{"formula": "monoclinic HgC₂H₆", "sg": "P2₁/c", "xc": "r2SCAN+D4", "net magnetization [μB per atom]": 0.00}
{"formula": "orthorhombic ErRhAl intermetallic", "sg": "Pnma", "xc": "DFT-PBE", "remark": "4f moments left out", "net magnetization [μB per atom]": 0.00}
{"formula": "orthorhombic PtGe₂I₆", "sg": "Fdd2", "xc": "r2SCAN+rVV10", "net magnetization [μB per atom]": 0.00}
{"formula": "hexagonal SnTi₅BS₃", "sg": "P6₃mc", "xc": "DFT-PBE", "net magnetization [μB per atom]": 0.00}
{"formula": "CaBeF4", "sg": "I41/amd", "xc": "r2SCAN+rVV10", "net magnetization [μB per atom]": 0.00}
{"formula": "LiBiW2O8", "sg": "P2/c", "xc": "r2SCANh", "net magnetization [μB per atom]": 0.00}
{"formula": "orthorhombic thallium lutetium zirconium sulfide (TlLuZrS₆)", "sg": "Pmmm", "xc": "r2SCAN+rVV10", "net magnetization [μB per atom]": 0.00}
{"formula": "rhombohedral vanadium technetium bromide (VTcBr₆)", "sg": "R3", "xc": "r2SCAN+rVV10", "net magnetization [μB per atom]": 0.00}
{"formula": "monoclinic NbOBr₂", "sg": "C2", "xc": "DFT-PBE", "net magnetization [μB per atom]": 0.00}
{"formula": "Fe6O(PO4)4(OH)2·H2O", "sg": "C2", "xc": "r2SCAN+U", "net magnetization [μB per atom]": 0.00}
{"formula": "tetragonal barium gallium telluride (BaGa₂Te₄)", "sg": "I4̄", "xc": "r2SCAN+rVV10", "net magnetization [μB per atom]": 0.00}
{"formula": "trigonal rubidium sodium zinc phosphide (RbNaZn₂P₂)", "sg": "P3̄m1", "xc": "LAK", "net magnetization [μB per atom]": 0.00}